Calculated properties

compound & symmetry & case & observed & functional & remark & formation energy from the elements [eV per atom] \\
\hline
ScBi2FeO6 & R3, rhombohedral & - & - & DFT-PBE & - & -1.8 \\
Hg6SSe2Te3 & P3m1, trigonal & - & - & DFT-PBEsol & - & -0.2 \\
Ni7Al2Ge2 & P-6m2, hexagonal & - & - & MACE-MPA-0 (machine-learned potential) & - & -0.4 \\
Mn6MgInC2 & Fm-3m, cubic & FM ordering & - & DFT-PBEsol & - & 0.0 \\
B3N2P & P3m1 & - & - & DFT-r2SCAN & - & -0.6 \\
Co2Pd & P-6m2, hexagonal & - & - & SevenNet-l3i5 (machine-learned potential) & - & 0.1 \\
Na2CdGe & F-43m, cubic & - & - & DFT-PBE & - & -0.1 \\
CoCu2Al & Cmmm, orthorhombic & - & - & DFT-PBE & - & -0.1 \\
Pb2ZrSnO6 & P4/mmm, tetragonal & - & - & DFT-PBE & doubtful: it includes the strain energy of another functional's geometry & -1.9 \\
Sn5Ge4Si & Cm, monoclinic & - & - & DFT-PBEsol & - & 0.1 \\
CGeSi6 & P3m1, trigonal & - & - & DFT-r2SCAN & doubtful: it includes the strain energy of another functional's geometry & 0.3 \\
NiCl2 & Fm-3m, cubic & - & NiCl2 (R-3m): formation enthalpy -75 kcal/mol (298 K) & vdW-DF-cx & - & -0.3 \\
SnZrWSe6 & P3m1, trigonal & - & - & DFT (LDA) & doubtful: it includes the strain energy of another functional's geometry & -0.6 \\
Fe3In & Pm-3m, cubic & - & - & PET-OMat-S (machine-learned potential) & - & 0.2 \\
MnCoPt6 & P4mm & - & - & vdW-DF-cx & doubtful: it includes the strain energy of another functional's geometry & -0.2 \\
Sr2ZrNbO6 & P4/mmm, tetragonal & - & - & DFT-PBEsol & - & -3.1 \\
AuNiSe2 & Amm2 & - & - & DFT-PBE & - & 0.2 \\
In5Ga2Sb7 & R3m & - & - & DFT-PBE & - & -0.1 \\
In3NP2 & P3m1, trigonal & - & - & DFT-PBEsol & - & 0.0 \\
InGaTe2 & P63mc, hexagonal & - & - & PBE+D3(BJ) & - & -0.3 \\
FeNiSn2 & P6/mmm, hexagonal & - & - & DFT-r2SCAN & doubtful: it includes the strain energy of another functional's geometry & 0.0 \\
ZrNb & P21/m, monoclinic & - & - & PET-OMat-S (machine-learned potential) & - & 0.1 \\
Li3Ag2 & P4/mmm, tetragonal & - & - & PET-OMat-S (machine-learned potential) & - & -0.2 \\
thortveitite-type Zn2P2O7 & - & - & Zn2P2O7 (C2/c): formation enthalpy -600 kcal/mol, or -2.365 eV/atom (single crystal, 298.15 K) & DFT-PBE & - & -2.0 \\
beta-quartz SiO2 & - & - & SiO2 (amorphous, glass): formation enthalpy -903.49 kJ/mol & DFT-r2SCAN & doubtful: it includes the strain energy of another functional's geometry & -3.0 \\
delafossite ScCuO2 & R-3m, rhombohedral & - & - & LAK & doubtful: it includes the strain energy of another functional's geometry & -2.7 \\
TaOTe & Cmmm & - & - & LAK & doubtful: it includes the strain energy of another functional's geometry & -1.2 \\
CoAuGa3 & P3m1, trigonal & - & - & MACE-MPA-0 (machine-learned potential) & - & -0.2 \\
PbTi2SnO6 & P4/mmm, tetragonal & - & - & r²SCAN+rVV10 & doubtful: it includes the strain energy of another functional's geometry & -2.6 \\
YMnS3 & Pm-3m, cubic & - & - & PET-OMat-S (machine-learned potential) & - & -0.9 \\
calcite-type InBO3 & - & - & - & DFT-PBEsol & - & -2.1 \\
B2CoNi & P4/mmm, tetragonal & - & - & MACE-MPA-0 (machine-learned potential) & - & -0.1 \\